Simulation summary

Within r2SCAN on HSE06 geometries, germanium at the silicon position next to vanadium at the silicon position in 4H-SiC (P6$_3$mc) (4H polytype, charge 0, spin 1/2, on the hexagonal site of Si and the quasi-cubic site of Si, about Cs symmetry, nucleus: Si with 4 C at 1.87 to 1.89 Å, 3.05 Å from the atom with the most spin, mean of 2 alike) (remark: the isotropic part lacks core polarization) is found to have an isotropic ²⁹Si hyperfine coupling a of -33.5 MHz and an axial ²⁹Si hyperfine coupling b (A∥ = a + 2b) of -1.62 MHz.
Au on Si's site next to interstitial Fe in diamond cubic Si (Fd-3m) (charge 0, spin 3/2, about Cs symmetry, nucleus: Si with 4 Si at 2.34 to 2.40 Å and 1 Fe at 2.61 Å, 2.61 Å from the atom with the most spin) was studied in HSE06 (remark: the isotropic part lacks core polarization), where its isotropic ²⁹Si hyperfine coupling a equals -7.38 MHz and its axial ²⁹Si hyperfine coupling b (A∥ = a + 2b) equals 0.58 MHz.